First-principles data

crystal; space group; case; theory; remark; electron affinity [eV]
ordered In0.5Al0.5Sb0.5As0.5(11-20); P3m1; film 17.3 angstroms in thickness; DFT-PBEsol; -; 4.27
ordered Mg0.4Cd0.6Te(100); Imm2; film 9.2 angstroms in thickness; TPSS; -; 3.51
BeP2; P21/c; (100) surface, 7.9 Å film; DFT-PBEsol; -; 4.15
CaSb2F12; C2; ultrathin sheet, 2-layer; rVV10; -; 6.43
Ga3PAs2(110); C2221; film 15.9 angstroms in thickness; hybrid DFT (HSE06); -; 3.70
PtPd2Te3Se3; -; sheet; DFT-PBEsol; doubtful; 4.11
RbCaCl3(100); I4/mcm; film 11.0 angstroms in thickness; hybrid DFT (HSE06); -; 1.85
CsSrBr3(11-20); R3c; film 8.4 angstroms in thickness; hybrid DFT (HSE06); -; 1.93
InAl2P2Sb(100); I-4m2; film 4.1 angstroms in thickness; LAK; -; 3.23
Mg2CdTe3(010); Cc; film 6.8 angstroms in thickness; r2SCAN+D3(BJ)-ATM; -; 3.36
BeCdO2; I-42d; (110) surface, 4.9 Å film; DFT-PBEsol; -; 3.95
Hg2Zn3Se5; Imm2; (100) surface, 8.2 Å film; DFT-PBEsol; -; 4.35
TlHfS2F(010); P21/m; film 12.7 angstroms in thickness; DFT (LDA); -; 4.44
ordered GeS0.4Se0.2Te0.4(010); Cm; film 7.9 angstroms in thickness; DFT (r2SCAN); -; 4.34
MoSSe; Pnnm; sheet, 2 layers; rVV10; -; 4.26
RbMgCrBr6; -; slab cut parallel to the (11-20) plane, approx. thickness 10 Å, I instead of the outermost Br; WC; -; 5.34